Simulation summary

r2SCAN, from the elastic constants run on triclinic Na4GeO4 [P-1] finished: longitudinal sound velocity v_l (polycrystalline average) = 5.72 km/s, transverse elastic wave velocity v_t of the polycrystalline material = 3.18 km/s, elastic Debye temperature = 442 K